DFT results

magnesium oxide, carbon incorporated on the oxygen sublattice (C_O), charge +3, spin 1/2, about Cs symmetry, nucleus: Mg with 5 O at 1.88 to 2.32 Å and 1 C at 1.97 Å, 1.97 Å from the atom with the most spin | HSE (remark: this charge is never the stable one) | C_Q(²⁵Mg) 9.81 MHz | quadrupole asymmetry parameter 0.52 | spin-up minus spin-down electron count in the atom's Voronoi cell 0.064 electrons | s contribution to the site's PAW-sphere spin magnetisation 0.012 electrons | integrated p spin density inside the atomic PAW sphere 0.017 electrons | d-orbital spin population in the atom's PAW sphere 0.011 electrons
diamond cubic Si (Fd-3m), Mg on Si's site, charge +1, spin 3/2, about Td symmetry, nucleus: Mg with 4 Si at 2.59 to 2.62 Å, part of the defect and with the most spin | HSE | C_Q(²⁵Mg) 0.00 MHz | spin-up minus spin-down electron count in the atom's Voronoi cell 0.344 electrons | s contribution to the site's PAW-sphere spin magnetisation -0.006 electrons | integrated p spin density inside the atomic PAW sphere 0.059 electrons | d-orbital spin population in the atom's PAW sphere 0.010 electrons